bare Ru(0001) slab, O atom (bonded to C and Si) of intact adsorbed Si(nPr)(OMe)3, coverage = 0.63/nm2
functional: RPBE ΔSCF on r2SCAN+rVV10 geometries
remark: not checked against measurements
core-level O 1s binding-energy shift (relative to O bonded to C and Si in gaseous Si(nPr)(OMe)3, after adding the adsorbate-free surface's work function): 0.25 eV

low-cristobalite SiO2(101) covered with OCH3 at an areal density of 4.9 nm⁻², O atom (in HO2; bonded to H and O; donating an H bond to O) of reacted O2 (turned into HO2 (with H from the slab, on C)), coverage = 0.61/nm2
functional: HSE06 ΔSCF on r2SCAN+rVV10 geometries
remark: not checked against measurements; other products may be lower; less sure, as electrons probably drifted into a level that the hole pulls down
O 1s CLS relative to O coordinated to 2 H in an isolated H2O molecule: -1.60 eV

a-Al2O3/a-In3GaZn2O8 stack, O atom (bonded to 2 Al at 1.72 to 1.83 Å and 1 Zn at 1.92 Å; 0.6 Å into the amorphous Al2O3 from the interface) in a stack
functional: PBEsol ΔSCF on HSE06 geometries
remark: atoms' shifts narrowly missed their lab check; one small model of the interface
O 1s binding energy shift relative to the average inside the amorphous Al2O3: -0.51 eV
O 1s XPS shift (initial-state part, referenced to the average peak position inside the amorphous Al2O3 film): -0.12 eV
final-state contribution to the O 1s core-level shift relative to the mean line inside the amorphous Al2O3: -0.39 eV

amorphous gallium-zinc oxide (5:1 Ga:Zn), O atom (neighbours Ga at 1.81 Å (which has 4 O), Ga at 1.96 Å (5 O), Ga at 2.00 Å (5 O)), quenched sample no. 6, free of defects
functional: HSE06 ΔSCF on r2SCAN geometries
remark: not checked against measurements; a learned potential made the glass
XPS chemical shift ΔE_b of the O 1s level relative to its mean in the defect-free film: 0.02 eV

a-Al2O3/a-InGaZn4O7 stack, O atom (bonded to 3 Al at 1.79 to 1.87 Å; 2.1 Å from the defect's centre; 2.0 Å into the amorphous Al2O3 from the interface) at an O vacancy with added 2 H (charge +2; 1.2 Å into the amorphous Al2O3 from the interface) in a stack
functional: PBEsol ΔSCF on HSE06 geometries
remark: atoms' shifts narrowly missed their lab check; one small model of the interface; includes a wider rearrangement of the stack
O 1s XPS peak shift toward higher binding energy from the average position inside the amorphous Al2O3 before the defect is introduced: 0.31 eV
initial-state contribution to the O 1s core-level shift relative to the mean line position inside defect-free amorphous Al2O3: 0.38 eV
O 1s CLS, screening part (ref. mean line inside defect-free a-Al2O3): -0.07 eV

In2O3 in the amorphous phase, O atom (of a hydroxyl; neighbours In at 2.27 Å (which has 5 O), In at 2.30 Å (4 O), In at 2.31 Å (5 O); H at 0.985 Å; 0.99 Å from the defect) at an O vacancy holding two H (charge +2; as one H on metal and a hydroxyl; the missing O was bonded to 3 In; nearest metals In at 2.2 Å, In at 2.3 Å, In at 2.4 Å, In at 3.2 Å and In at 3.2 Å)
functional: HSE06 ΔSCF on r2SCAN geometries
remark: a learned potential made the glass; without the cell's charged background, about 0.2 eV higher per unit of positive charge
XPS chemical shift ΔE_b of the O 1s level relative to its mean in the defect-free film: 1.57 eV

bare TiN(100), O atom (bonded to C, and to Ti of the surface; one of 2 alike) of intact adsorbed RuCpEt(CO)2, coverage 0.86 per nm²
functional: RPBE ΔSCF on r2SCAN+rVV10 geometries
remark: not checked against measurements
core-level O 1s binding-energy shift (relative to O bonded to C in gaseous RuCpEt(CO)2, after adding the adsorbate-free surface's work function): -3.96 eV

amorphous InGaZnO4 with 6.9 OH per nm², O atom (in C7H12NOZr; bonded to H and Zr) of the adsorbed product of the step O-Zr(C5H5)(NMe2)2* + H2O → O-Zr(C5H5)(NMe2)(OH)* + HNMe2 (earlier: ZrCp(NMe2)3 binds at O-H and loses NMe2 as HNMe2), coverage 0.86 per nm²
functional: HSE06 ΔSCF on r2SCAN+rVV10 geometries
remark: not checked against measurements; one small patch, and a learned potential made the glass; the surface is metastable, as it has a lower form; the product may have lower forms
O 1s CLS relative to O coordinated to 2 H in an isolated H2O molecule: -4.21 eV

atomistic model 2 of the all-amorphous SiO2-on-InGaZnO4 stack, O atom (bonded to 2 Ga at 1.88 to 1.94 Å and 1 Zn at 1.93 Å; 2.9 Å from the defect's centre; 3.5 Å into the amorphous InGaZnO4 from the interface) at an O vacancy with added 2 Cl (charge 0; 1.9 Å into the amorphous InGaZnO4 from the interface) in a stack
functional: PBEsol ΔSCF on HSE06 geometries
remark: atoms' shifts narrowly missed their lab check; one small model of the interface; includes a wider rearrangement of the stack
O 1s XPS peak shift toward higher binding energy from the average position inside the amorphous InGaZnO4 before the defect is introduced: 0.29 eV
initial-state contribution to the O 1s core-level shift relative to the mean line position inside defect-free amorphous InGaZnO4: 0.21 eV
O 1s CLS, screening part (ref. mean line inside defect-free a-InGaZnO4): 0.08 eV

amorphous gallium-zinc oxide (1:5 Ga:Zn), O atom (neighbours Ga at 1.78 Å (which has 4 O), Ga at 1.79 Å (4 O); 3.28 Å from the defect) at an O vacancy holding one H (charge -1; as H on metal; the missing O was bonded to 2 Ga and 1 Zn; nearest metals Ga at 1.6 Å, Zn at 2.0 Å, Ga at 2.9 Å, Zn at 3.0 Å and Zn at 3.3 Å)
functional: HSE06 ΔSCF on r2SCAN geometries
remark: not checked against measurements; a learned potential made the glass; metals trap two of the electrons, and in HSE06 such forms are almost never as stable as charge +1; without the cell's charged background, about 0.2 eV higher per unit of positive charge
XPS chemical shift ΔE_b of the O 1s level relative to its mean in the defect-free film: -0.25 eV

clean (10-10) surface of GaN, O atom (bonded to C; one of 5 alike) of intact adsorbed Mo(CO)6, coverage = 1.01/nm2
functional: r2SCAN ΔSCF on r2SCAN+rVV10 geometries
remark: not checked against measurements
core-level O 1s binding-energy shift relative to O bonded to C in gaseous hexacarbonylmolybdenum: -1.24 eV
initial-state part of the O 1s shift (relative to O bonded to C in gaseous hexacarbonylmolybdenum): 0.35 eV
final-state (screening) part of the O 1s shift (relative to O bonded to C in gaseous hexacarbonylmolybdenum): -1.59 eV

orthorhombic Hf0.5Zr0.5O2(100) on amorphous SiO2, O atom (bonded to 1 H at 0.98 Å, 1 Si at 1.82 Å and 1 Hf at 2.20 Å; bonded to the added H; 0.6 Å into the amorphous SiO2 from the interface) at an O vacancy with added H (charge +3; 1.4 Å into the amorphous SiO2 from the interface) in a stack
functional: PBEsol ΔSCF on HSE06 geometries
remark: atoms' shifts narrowly missed their lab check; one small model of the interface; the alloy is an ordered stand-in; includes a wider rearrangement of the stack; atoms move off their sites; the passivant doesn't stay bonded at the defect
O 1s chemical shift relative to the same atom in the absence of the defect: 1.96 eV
initial-state term of ΔE_B(O 1s) relative to the same atom in the defect-free model: 1.55 eV
final-state term of ΔE_B(O 1s) relative to the same atom in the defect-free model: 0.41 eV

amorphous multicomponent oxide with In, Ga and Zn cations in a mole ratio of 2:1:3, O atom (neighbours Ga at 1.83 Å (which has 4 O), Zn at 1.91 Å (4 O), In at 2.08 Å (5 O)), quenched sample no. 3, free of defects
functional: r2SCAN ΔSCF
remark: not checked against measurements; a learned potential made the glass
XPS chemical shift ΔE_b of the O 1s level relative to its mean in the defect-free film: 0.00 eV

amorphous multicomponent oxide with In, Ga and Zn cations in a mole ratio of 3:1:1, O atom (of a hydroxyl; neighbours Zn at 1.94 Å (which has 4 O), In at 2.29 Å (5 O), In at 2.33 Å (6 O); H at 0.969 Å; 0.97 Å from the defect) at interstitial H (charge +1; as a hydroxyl; nearest metals Zn at 2.3 Å, Zn at 2.5 Å, In at 2.6 Å, In at 2.8 Å and In at 2.8 Å)
functional: HSE06 ΔSCF on r2SCAN geometries
remark: a learned potential made the glass; includes a lasting rearrangement of the glass; without the cell's charged background, about 0.2 eV higher per unit of positive charge
XPS chemical shift ΔE_b of the O 1s level relative to its mean in the defect-free film: 1.32 eV

orthorhombic Hf0.5Zr0.5O2(100) film on an amorphous Al2O3 substrate, O atom (bonded to 2 Al at 1.85 to 1.94 Å, 1 Hf at 2.32 Å and 1 Zr at 2.34 Å; 2.4 Å from the defect's centre; 0.3 Å into the amorphous Al2O3 from the interface) at an O vacancy (charge -1; spin moment 1 μB; at the interface) in a stack
functional: PBEsol ΔSCF on HSE06 geometries
remark: atoms' shifts narrowly missed their lab check; one small model of the interface; the alloy is an ordered stand-in; the mean of any spin-split line
O 1s chemical shift relative to the same atom in the absence of the defect: -0.20 eV

SiO2/GaN(1-100), O atom (bonded to 1 Si at 1.61 Å and 1 Ga at 1.78 Å with an angle of 140°; 2.9 Å from the defect's centre; 1.2 Å into the amorphous SiO2 from the interface) at an N vacancy (charge +1; 0.6 Å into the GaN from the interface) in a stack
functional: HSE06 ΔSCF
remark: atoms' shifts narrowly missed their lab check; one small model of the interface; atoms move off their sites
O 1s XPS peak shift toward higher binding energy from the average position inside the amorphous SiO2 before the defect is introduced: -0.69 eV

clean rutile TiO2(110), O atom (in C5HF6O2; bonded to C, and to Ti of the surface; one of 2 alike) of reacted hexafluoroacetylacetone (enol) (split into C5HF6O2 (on Ti) and H (on O)), coverage = 0.87/nm2
functional: PBEsol ΔSCF on r2SCAN+rVV10 geometries
remark: not checked against measurements; other products may be lower
ΔE_B(O 1s) vs. O bonded to C in gas-phase Hhfac: -1.21 eV

HfZrO4 [Pc, No. 7], yttrium–scandium defect pair (Y_Hf–Sc_Hf), polar orthorhombic phase, Hf and Zr in alternate (001) planes, charge 0, atom: O with 2 Zr at 2.07 to 2.20 Å, 1 Sc at 2.09 Å and 1 Y at 2.30 Å, 2.1 Å from the defect
functional: PBEsol ΔSCF on r2SCAN geometries
remark: such values missed their lab check
O 1s core-level shift relative to the same site in the perfect crystal: -0.42 eV
O 1s core-level shift with respect to the site-averaged pristine bulk value: -0.19 eV

(001)Si/SiO2 structure at 1.5% equibiaxial compressive strain, added O atom (bonded to 2 Si at 1.62 to 1.65 Å with an angle of 131°; 0.1 Å into the Si from the interface) at interstitial O (charge 0; 0.1 Å into the Si from the interface) in a stack
functional: PBEsol ΔSCF on HSE06 geometries
remark: atoms' shifts narrowly missed their lab check; one small model of the interface; includes this model's interface dipole
O 1s XPS peak shift toward higher binding energy from the average position inside the amorphous SiO2 before the defect is introduced: -1.07 eV
initial-state contribution to the O 1s core-level shift relative to the mean line position inside defect-free amorphous SiO2: 0.01 eV
O 1s CLS, screening part (ref. mean line inside defect-free a-SiO2): -1.08 eV

beta-Si3N4 [P63/m], Hf on Si's site next to O on N's site, charge -3, on the N site with 3 Si at 1.73 to 1.74 Å, atom: O with 1 Si at 1.65 Å and 1 Hf at 1.99 Å, part of the defect
functional: HSE06 ΔSCF on r2SCAN geometries
remark: such values missed their lab check
O 1s core-level binding energy shift relative to substitutional O on the N site in charge state +1: -6.01 eV

nitrided SiO2 film on the polar 4H-SiC surfaces, O atom (bonded to 2 Si at 1.61 to 1.62 Å with an angle of 136°; 2.2 Å from the defect's centre; 2.2 Å into the amorphous SiO2 from the interface at the C face (000-1) of 4H-SiC) at an O vacancy (charge 0; 3.4 Å into the amorphous SiO2 from the interface at the C face (000-1) of 4H-SiC) in a stack
functional: r2SCAN ΔSCF on HSE06 geometries
remark: atoms' shifts narrowly missed their lab check; one small model of the interface
O 1s XPS peak shift toward higher binding energy from the average position inside the amorphous SiO2 before the defect is introduced: -0.36 eV

monoclinic Ga2O3, zinc–germanium defect pair (Zn_Ga–Ge_Ga), charge 0, on the Ga site with 4 O at 1.84 to 1.87 Å, atom: O with 1 Ge at 1.74 Å, 1 Ga at 1.94 Å and 1 Zn at 1.97 Å, 1.7 Å from the defect
functional: HSE06 ΔSCF on r2SCAN geometries
remark: such values missed their lab check
O 1s core-level shift relative to the same site in the perfect crystal: 0.16 eV
O 1s core-level shift with respect to the site-averaged pristine bulk value: 0.29 eV

amorphous In-Ga-Zn oxide (In:Ga:Zn = 2:3:1), O atom (neighbours Ga at 1.84 Å (which has 4 O), Ga at 1.91 Å (5 O), In at 2.22 Å (5 O); 2.49 Å from the defect) at an O vacancy (charge 0; the missing O was bonded to 1 In and 2 Ga; nearest metals Ga at 1.5 Å, In at 1.9 Å, Ga at 2.4 Å, Ga at 3.3 Å and Ga at 3.7 Å)
functional: HSE06 ΔSCF on r2SCAN geometries
remark: not checked against measurements; a learned potential made the glass
XPS chemical shift ΔE_b of the O 1s level relative to its mean in the defect-free film: -0.27 eV

amorphous multicomponent oxide with In, Ga and Zn cations in a mole ratio of 1:3:2, O atom (neighbours Ga at 1.83 Å (which has 4 O), Ga at 1.88 Å (4 O), Zn at 2.03 Å (4 O)), quenched sample no. 6, free of defects
functional: r2SCAN ΔSCF
remark: not checked against measurements; a learned potential made the glass
XPS chemical shift ΔE_b of the O 1s level relative to its mean in the defect-free film: 0.15 eV

bare Al(111), O atom (in CH2O; bonded to C, and to 2 Al of the surface) of the adsorbed product of the step OMe* → H2C=O* + H* (earlier: OMe is adsorbed alone), coverage 0.91 per nm²
functional: RPBE ΔSCF on r2SCAN+rVV10 geometries
remark: not checked against measurements; the product may have lower forms
core-level O 1s binding-energy shift (relative to O bonded to H and C in gaseous MeOH, after adding the adsorbate-free surface's work function): -3.27 eV

amorphous indium-gallium oxide (1:2 In:Ga), O atom (neighbours Ga at 1.81 Å (which has 4 O), Ga at 1.95 Å (5 O), In at 2.22 Å (6 O); 2.66 Å from the defect) at an O vacancy (charge 0; the missing O was bonded to 1 In and 3 Ga; nearest metals Ga at 1.6 Å, Ga at 1.7 Å, Ga at 2.3 Å, In at 2.7 Å and Ga at 3.2 Å)
functional: HSE06 ΔSCF on r2SCAN geometries
remark: not checked against measurements; a learned potential made the glass
XPS chemical shift ΔE_b of the O 1s level relative to its mean in the defect-free film: -0.12 eV

monoclinic-phase (001) HfO2 on top of a-SiO2, O atom (bonded to 1 Si at 1.69 Å and 2 Hf at 2.14 to 2.19 Å; 2.7 Å from the defect's centre; 0.1 Å into the monoclinic HfO2 from the interface) at an O vacancy with added N (charge -1; 0.3 Å into the monoclinic HfO2 from the interface) in a stack
functional: r2SCAN ΔSCF on HSE06 geometries
remark: atoms' shifts narrowly missed their lab check; one small model of the interface
O 1s chemical shift relative to the same atom in the absence of the defect: -0.64 eV

monoclinic ZrO2 [P2_1/c, No. 14], silicon–magnesium defect pair (Si_Zr–Mg_Zr), charge -2, atom: O with 1 Si at 1.64 Å, 1 Mg at 2.01 Å and 1 Zr at 2.07 Å, 1.6 Å from the defect
functional: HSE06 ΔSCF on r2SCAN geometries
remark: such values missed their lab check
O 1s core-level shift relative to the same site in the perfect crystal: 0.33 eV
O 1s core-level shift with respect to the site-averaged pristine bulk value: 0.08 eV

amorphous indium-zinc oxide (2:1 In:Zn), O atom (of those within 4 Å) whose 1s level changes most at an O vacancy holding two H (charge 0)
functional: LAK ΔSCF on r2SCAN geometries
remark: not checked against measurements; a learned potential made the glass; some sites aren't minima in HSE06; some sites include a lasting rearrangement of the glass
mean O 1s core-level binding-energy shift over 8 sites (relative to the O mean in the defect-free film): -0.27 eV
O 1s chemical shift with respect to the average O 1s binding energy in the defect-free film, lowest of 8 sites: -0.86 eV
XPS binding-energy shift of O 1s from the oxygen average in the defect-free film (highest value among 8 sites): 0.31 eV
site-to-site variation (1σ) in the O 1s core-level shift across 8 sites: 0.38 eV

a-HfO2-coated MoS2 monolayer, O atom (bonded to 4 Hf at 2.02 to 2.70 Å; 2.3 Å from the defect's centre; 4.7 Å into the amorphous HfO2 from the interface) at an O vacancy (charge 0; 5.1 Å into the amorphous HfO2 from the interface) in a stack
functional: r2SCAN ΔSCF on HSE06+D3(BJ) geometries
remark: atoms' shifts narrowly missed their lab check; one small model of the interface
O 1s chemical shift relative to the same atom in the absence of the defect: 0.05 eV

amorphous indium-zinc oxide (1:3 In:Zn), O atom (neighbours Zn at 1.93 Å (which has 4 O), Zn at 1.97 Å (4 O), In at 2.15 Å (5 O), In at 2.24 Å (6 O)), quenched sample no. 6, free of defects
functional: HSE06 ΔSCF on r2SCAN geometries
remark: not checked against measurements; a learned potential made the glass
XPS chemical shift ΔE_b of the O 1s level relative to its mean in the defect-free film: 0.60 eV

a-Al2O3/a-SiO2 stack, O atom (bonded to 1 Si at 1.63 Å and 1 Al at 1.69 Å with an angle of 124°; 4.7 Å from the defect's centre; 0.8 Å into the amorphous SiO2 from the interface) at interstitial H (charge -1; 2.2 Å into the amorphous Al2O3 from the interface) in a stack
functional: r2SCAN ΔSCF on HSE06 geometries
remark: atoms' shifts narrowly missed their lab check; one small model of the interface; includes a wider rearrangement of the stack; includes this model's interface dipole
O 1s XPS peak shift toward higher binding energy from the average position inside the amorphous Al2O3 before the defect is introduced: -0.34 eV